At the transition-state theory on r2SCAN+rVV10 level, MoCl5 adsorbed on a full inhibitor layer of (tert-butyl)(dimethylamino)dimethylsilane (bound by SiMe2(tBu)(NMe2) + H* → SiC6H15* + C2H7N; 2.1 per nm²), less one molecule per cell, on amorphous SiO2 with 4.1 OH per nm² (1.45 nm² cell) (remark: not checked against measurements; one patch of a glass that a learned potential made; the slab has a lower form; with estimated vibrations) shows an Arrhenius activation energy of molecular desorption at 400 °C of 0.77 eV, a log10 of the pre-exponential for desorption of the adsorbed molecule without reaction, in s⁻¹, at 400 °C of 17.8, a log10(k_des/s⁻¹) for molecular desorption at 250 °C of 10.3, a log10(k_des/s⁻¹) for molecular desorption at 400 °C of 12.0 and a log10(k_des/s⁻¹) for molecular desorption at 550 °C of 13.1. At the DFT-r2SCAN level, AlN in the zinc blende structure with magnesium occupying 2.08% of the cation sites and oxygen 2.08% of the anion sites (stress-free, one quasi-random Al47MgN47O cell) (remark: the same calculation in HSE06 missed its lab check) shows a calculated band gap Eg (counting any defect levels) of 3.70 eV. At the ωB97M(2)//PBE0-D3(BJ) level, the gas-phase reaction NbF4(OiPr) → NbF4 + OiPr (remark: not checked against measurements) shows a DH_298 (bond dissociation enthalpy) of 399.8 kJ/mol. At the ωB97M-V//r2SCAN+rVV10 level, InBr3 adsorbed on the hydroxylated α-Al2O3 (0001) surface (15.3 bridging OH nm⁻²) (coverage 0.73 per nm², intact) (remark: not checked against measurements; counts from the monomer, though the vapour can be largely dimers) shows an adsorption energy, negative when adsorption is favourable of -2.42 eV. According to ωB97M-V/SMD//B3LYP-D4 with no outer waters, [Cu(C2H3N)(H2O)3]+ (solvent: water) (distorted tetrahedral, singlet, ligand bound by 1 N; ligand, in any protonation state: acetonitrile) has an IAO charge on Cu of 0.77 e, an intrinsic atomic orbital charge on the acetonitrile ligand of 0.08 e, an average IAO charge per water ligand of 0.05 e and a net atomic charge of the most positive H from IAO population analysis of 0.428 e. According to ωB97M-V//ωB97X-D3(BJ), gaseous MnOBr2 (name: dibromooxomanganese) (remark: spin-contaminated) has an O(2p) character of the attached electron's orbital at the anion's equilibrium geometry of 33 %, a Mn(3d) character of the attached electron's orbital at the anion's equilibrium geometry of 33 %, a Br(4p) character of the attached electron's orbital at the anion's equilibrium geometry of 30 % and an excess-electron orbital RMS radius (optimised anion) of 2.0 angstrom. At the rev-vdW-DF2 level, HCHO adsorbed on Ni-terminated δ-Ni2Si(100) (axes b < a < c) (remark: this method missed its lab check) shows a surface binding energy of the adsorbate, Eb (negative if bound) of -1.08 eV and a ΔEf (vs. CH4(g), H2O(g), H2(g)) of 1.26 eV. At the collision theory for hard spheres 5 Å across level, the bimolecular gas-phase exchange CuCl + Zn(C2H5)2 → Cu(C2H5) + Zn(C2H5)Cl (remark: not checked against measurements; no saddle was found, and the real rate may be far lower) shows an upper bound on log10(k∞/cm³ molecule⁻¹ s⁻¹) at 100 °C of -9.5, an upper bound on log10(k∞/cm³ molecule⁻¹ s⁻¹) at 200 °C of -9.5, an upper bound on log10(k∞/cm³ molecule⁻¹ s⁻¹) at 300 °C of -9.4 and an upper bound on log10(k∞/cm³ molecule⁻¹ s⁻¹) at 400 °C of -9.4. According to rev-vdW-DF2, H adatom on Mo(110) already carrying 9.1 O atoms/nm² (1.75 nm² cell) (remark: this method missed its lab check on clean surfaces) has a formation energy E_f with respect to gaseous H2 of -0.54 eV. At the r2SCAN ΔSCF level, N in an interstitial position in β-Ga2O3 (charge +3, atom: N with 3 O at 1.39 to 1.44 Å and 2 Ga at 2.29 to 2.30 Å, part of the defect) (remark: such values missed their lab check; metastable, as the same atoms form a lower defect) shows a N 1s core-level shift with respect to N_O in the -1 charge state of 9.25 eV, an initial-state contribution to the N 1s core-level shift relative to substitutional N on the O site in charge state -1 of 8.46 eV and a final-state contribution to the N 1s core-level shift relative to N on the O site in charge state -1 of 0.79 eV. According to PBE0-D3(BJ)/SMD//B3LYP-D4 with no outer waters, the aqueous equilibrium [Ag(H2O)5]⁺ + C3H2O4²⁻ ⇌ [Ag(C3H2O4)(H2O)2]⁻ + 3 H2O (ligand, in any protonation state: malonate) (remark: the same calculation in ωB97M-V/SMD missed its lab check; the method's mean absolute error on like measurements is 8.8 log units; a structure keeps a stray imaginary mode) has a lg K for complex formation at 25 °C of 7.5. According to DFT (LDA), orthorhombic Pca2₁ HfO2 ((011) film at +2% biaxial strain, uniform polarization reversal through the tetragonal structure) (remark: the same calculation in r2SCAN+rVV10 missed its lab check; the tetragonal structure is distorted; real films switch at far lower fields) has an intrinsic coercive field from the maximum slope of the switching path, forward of 17.0 MV/cm and an intrinsic switching field from the maximum slope of the energy path, backward of 17.0 MV/cm. According to r2SCAN+rVV10, wurtzite AlN with Zn on 8.33% of the cation sites and Ti on 8.33% of the cation sites ((0001) film at -2% biaxial strain, one quasi-random Al40Zn4Ti4N48 cell, single domain) (remark: not checked against measurements) has a stiffness tensor element c11 of 405 GPa, a stiffness tensor element c12 of 171 GPa, a stiffness tensor element c13 of 121 GPa, a stiffness tensor element c33 of 388 GPa and a stiffness tensor element c44 of 100 GPa. At the r2SCAN+rVV10 level, polar orthorhombic (Pca21) ZrO2 with Y on 3.12% of the cation sites, Ga on 3.12% of the cation sites and compensating vacancies on 1.56% of the O sites (stress-free, one quasi-random Zr30YGaO63 cell, uniform polarization reversal with oxygen crossing the cation planes, through Pbcm) (remark: this method missed its lab check; real films switch at far lower fields) shows an intrinsic coercive field from the maximum slope of the switching path, forward of 13.4 MV/cm and an intrinsic switching field from the maximum slope of the energy path, backward of 12.7 MV/cm. According to B3LYP-D4/C-PCM with 12 explicit outer waters, [YF(H2O)7]2+ in water (dodecahedral, singlet) has an average yttrium–fluorine bond length of 2.216 angstrom, a mean Y–O(H2O) bond length of 2.442 angstrom, a number of solute–outer water hydrogen bonds with the solute as donor of 14 and a no. of H-bonds accepted from outer H₂O of 7. According to ωB97M-V/SMD//B3LYP-D4 with no outer waters, the aqueous conversion of [RuF3(OH)2(H2O)]⁻ (octahedral, triplet) to [RuF3(OH)2(H2O)]⁻ (octahedral, singlet) (remark: not checked against measurements) has a standard Gibbs energy change at 25 °C of 52.4 kJ/mol. At the r2SCAN+rVV10 level, a Hf atom (in C6H18HfN3; bonded to 3 N, and to 2 N of the surface) of the adsorbed product of the step N-H* + Hf(NMe2)4 → N-Hf(NMe2)3* + HNMe2 on amorphous Si3N4 with NH2 and NH surface densities of 4.3 and 4.3 nm⁻², respectively (coverage 0.86 per nm²) (remark: one small patch, and a learned potential made the glass; the surface is metastable, as it has a lower form; the product may have lower forms) shows a min. Hf-N bond distance of 2.02 angstrom, a maximum bond distance r_max(Hf–N) of 2.22 angstrom, a length of the shortest bond from hafnium to surface nitrogen of 2.09 angstrom, a maximum bond length r_max(Hf–N_surf) of 2.33 angstrom and a vertical position with respect to the top non-H surface atom prior to adsorption of 0.1 angstrom. At the harmonic transition-state theory on RPBE//rev-vdW-DF2 level, the reaction Ir(EtCp)(cod)* → Ir(cyclo[C(CHCH3)CHCHCHCH])(cod)* + H* on Al/Ir-terminated IrAl(110) (cod: 1,5-cyclooctadiene) (remark: the reactant is unbound in this method, so this means little) shows a log10(k1/s⁻¹), forward step, T = 200 °C of 3.6, a log10(k1/s⁻¹), forward step, T = 300 °C of 5.2 and a log10(k1/s⁻¹), forward step, T = 400 °C of 6.3. According to r2SCAN ΔSCF on r2SCAN+rVV10 geometries, a Cl atom (bonded to Al and 2 Ru of the surface) of reacted TiCl4 (split into Cl3Ti (on Al and Ru) and Cl (on Al and Ru)) on bare RuAl(110) surface (coverage 1.00 per nm²) (remark: not checked against measurements; other products may be lower) has a Cl 2p3/2 binding energy plus the adsorbate-free surface's work function minus the 2p3/2 binding energy of Cl bonded to Ti in gaseous TiCl4 of -2.44 eV, an initial-state contribution to the Cl 2p3/2 core-level shift relative to Cl bonded to Ti in gas-phase TiCl4, with the work function of the adsorbate-free surface added of 0.27 eV and a final-state component ΔE_final of the Cl 2p3/2 shift from Cl bonded to Ti in TiCl4 gas, after addition of the work function of the surface without adsorbate of -2.71 eV. At the DFT-r2SCAN level, ZnO (P63mc) at a doping level of 2.6×10²¹ cm⁻³ (6.25% substitution of Zn by Mg) (periodic array of neutral dopants, at the undoped r2SCAN lattice, no spin-orbit coupling) (remark: not checked against measurements) shows a number of free carriers per dopant atom in the host bands of 0.00. According to r2SCAN with semicore states, an O atom (bonded to 2 In and 2 Ga at 1.85 to 2.48 Å) in InGaZnO4 quenched into the amorphous state at 270 K ps⁻¹ (defect-free, quenched sample 6) (remark: such values missed their lab check; a learned potential made the glass) has a ¹⁷O quadrupolar coupling constant C_Q of -2.04 MHz. At the DFT-PBEsol level, the band of the Ge-H stretch of GeH bonded to two Ge and Si (mixed with the Ge-H stretch of GeH bonded to Ge and two Si; one mode per cell) on Si0.5Ge0.5(100), with OH on each dimer's Si and H on its Ge, on alternate sides of the row (1.2 nm² cell) (remark: one random arrangement of the alloy) shows a mean length of the bonds involved in the stretch of 1.551 angstrom. At the r2SCAN+rVV10//rev-vdW-DF2 level, the C(CH2CH3)CH2CH2CH2CH ring adsorbed on Rh(211) (remark: the same calculation in rev-vdW-DF2 missed its lab check on binding energies; the slab's lower magnetic state isn't used) shows a ΔG_ads (harmonic approximation, 200 °C, 10 Pa) of -1.07 eV, a ΔG_ads (harmonic approximation, 300 °C, 10 Pa) of -0.80 eV and a ΔG_ads (harmonic approximation, 400 °C, 10 Pa) of -0.52 eV. At the RPBE//rev-vdW-DF2 level, the reaction SiCl3N(CH3)2* → SiCl2N(CH3)2* + Cl* on Ru/Si-terminated CsCl-type RuSi(110) (remark: not checked against measurements) shows a ΔE of reaction with adsorbates at infinite separation of -0.57 eV.